## 4H-silicon carbide, lead atom occupying a silicon lattice site (PbSi), polytype 4H, site Si_h, defect charge q = 0, directional avg.
HSE06 (partly with r2SCAN force constants) + T-matrix and Boltzmann transport results
remark: the same calculation in r2SCAN missed its lab check; from a small supercell, whose images affect the defect strongly
lattice thermal conductivity at 300 K (1e17 defects/cm³): 464 W/(m K)
lattice thermal conductivity at 300 K (1e18 defects/cm³): 423 W/(m K)
lattice thermal conductivity at 300 K (1e19 defects/cm³): 311 W/(m K)
lattice thermal conductivity at 300 K (1e20 defects/cm³): 142 W/(m K)